Calculated properties

We ran PBEsol on the band of the rock of CH2 bonded to two C (mixed with the rock of CH3 bonded to C; one mode per cell) at the reacting site after the step O-H* + Ru(EtCp)(dmpd) → O-Ru(EtCp)* + Hdmpd (dmpd = 2,4-dimethylpentadienyl) on α-cristobalite SiO2(101) with a single-silanol density of 4.9 nm⁻² (1.6 nm² surface cell) (remark: not checked against measurements; the product may have lower forms) and found that its infrared intensity (per cell, field normal to the surface) is 5.2 km/mol.
When the band of the antisymmetric Si-H stretch of SiH2 bonded to Cl and Ge (one mode per cell) at the reacting site after the step SiH2Cl2(g) → SiH2Cl* + Cl* (at the two atoms of one dimer (bare Si and bare Ge)) on otherwise hydrogen-saturated 2×1 silicon (001) surface (2.4 nm² surface cell) is calculated with PBEsol (remark: not checked against measurements; the product may have lower forms), the infrared intensity (per cell, field normal to the surface) is 0.0 km/mol.
We ran PBEsol on the band of the antisymmetric deformation of CH3 bonded to Si (4 modes per cell) at the reacting site after the step N-H* + SiMe3(NMe2) → N-SiMe2(NMe2)* + CH4 on β-Si3N4(0001) functionalized with NH2 at 6.0/nm² and NH at 6.0/nm² (1.5 nm² surface cell) (remark: not checked against measurements; the product may have lower forms; rough, from few k-points) and found that its infrared intensity (per cell, summed over both in-plane directions) is 12 km/mol.